DFT results

Compound  Symmetry  System  Theory  Remark  Result
ordered Ga₀.₇₅Al₀.₂₅P₀.₂₅As₀.₇₅  Pmm2  ε_biax = -1.5% in the (001) plane  DFT-PBEsol  -  lowest optical phonon at the zone centre (negative if imaginary) 65.68 cm⁻¹
Zr3PtAl3Si2  P-62m  -  optB86b-vdW  -  volume 17 Å³ per atom
zinc blende HgSe  -  +2% (110) biaxial strain, out-of-plane dimension fixed  hybrid DFT (HSE06)  -  mean in-plane stress, positive in tension 2.080 GPa
Na₂CdSTe  P3m1  -  SOGGA  -  elastic Debye temperature 213.4 K
LuNbO₄  C2/m  -  HSE06+BSE  doubtful  binding energy of the lowest direct exciton 0.805 eV; energy of the lowest bright exciton 4.484 eV; refractive index at 589 nm with excitons 2.118
LiIrTe₂  P-3m1  sheared by +6.75% between the [11-20] and [1-100] axes  BLYP  without LO-TO splitting  highest zone-center phonon frequency 204 cm⁻¹
Sc₂SeP  P6₃/mmc  -  r2SCAN-L  -  formation energy -1.8 eV per atom
VNbMoP₃  R3  ε_biax = -1.6% in the (0001) plane  hybrid DFT (HSE06)  -  calculated band gap 0.0 eV
Ag4InSn  Amm2  -  DFT (r2SCAN)  -  density 9.518 g/cm³; mean distance to the nearest neighbour 2.943 Å; mean distance from In to its 12 nearest neighbours 3.032 Å; mean distance from Sn to its 12 nearest neighbours 3.037 Å
AcHgO6I  P312  +1.5% biaxial strain in the (0001) plane  DFT (r2SCAN)  without LO-TO splitting  highest zone-center phonon frequency 699 cm⁻¹
Ti₂MoAlN₂  Imm2  -  PET-MAD-S 1.6 (machine-learned potential)  -  bulk modulus 203 GPa
β-Ga₂Se₃  -  ε_biax = +1.6% in the (001) plane  DFT-PBEsol  doubtful  static dielectric constant 12
SrMnRhP₂  I-4m2  -  DFT-PBEsol  -  volume 17 Å³ per atom
Nb2PdSi2  Immm  -1.5% uniaxial strain along [100]  DFT (r2SCAN)  -  calculated band gap 0.0 eV
V3Pd  Cmmm  -  SevenNet-l3i5 (machine-learned potential)  -  lowest optical phonon at the zone centre (negative if imaginary) 37.78 cm⁻¹
YSc₂InN₄  I4/mmm  -  PET-OMAD-S (machine-learned potential)  -  bulk modulus 183 GPa
Al₃PAsSb  Cm  sheared by +2.25% between the [010] and [001] axes  DFT-PBEsol  -  energy relative to the unstrained cell 1.495 meV/atom; shear stress 0.888 GPa
ordered InTe₀.₂₅Se₀.₅S₀.₂₅  Cm  -  r2SCAN+D3(BJ)  -  lattice constant a 17.28 Å; lattice constant b 4.063 Å; lattice constant c 7.021 Å; density 5.292 g/cm³; mean distance to the nearest neighbour 2.628 Å; β of the conventional cell 98.41 °
CaInAlCl6  P312  -  DFT (LDA)  -  shear modulus (Hill average) 6.99 GPa; Young's modulus (Hill average) 19.05 GPa; elastic constant C11 45.88 GPa; elastic constant C12 32.13 GPa; elastic constant C13 18.45 GPa; elastic constant C33 18.83 GPa
TiRuAl₂  F-43m  -  PBEsol on HSE06 bands with spin–orbit coupling  -  electron mobility at 300 K (mean over directions) 225.8 cm²/(V s); electron mobility at 300 K (in the strained plane, on average) 225.8 cm²/(V s); electron mobility at 300 K (normal to the strained plane) 225.8 cm²/(V s); hole mobility at 300 K (mean over directions) 137.4 cm²/(V s); hole mobility at 300 K (in the strained plane, on average) 137.4 cm²/(V s); hole mobility at 300 K (normal to the strained plane) 137.4 cm²/(V s)
B₃N₂P  I-4m2  at 20 GPa  rSCAN  -  volume 7 Å³ per atom
KBrCl₂  R-3m  in the unit cell of RbBrCl₂  vdW-DF-cx  -  lowest optical phonon at the zone centre (negative if imaginary) 57.79 cm⁻¹
Na₂ScAsS₄  P2/m  -  DFT (r2SCAN)  -  lowest optical phonon at the zone centre (negative if imaginary) -95.51 cm⁻¹; mean electronic relative permittivity 7.463; long-wavelength refractive index (mean over directions) 2.732
L12 Fe₃Pt  -  ε_biax = +2.4% in the (110) plane  DFT (r2SCAN)  -  density 11.36 g/cm³; mean distance to the nearest neighbour 2.550 Å; shortest distance from Pt to its first shell of neighbours 2.550 Å; longest distance from Pt to its first shell of neighbours 2.711 Å; strain normal to the (110) plane -3.714 %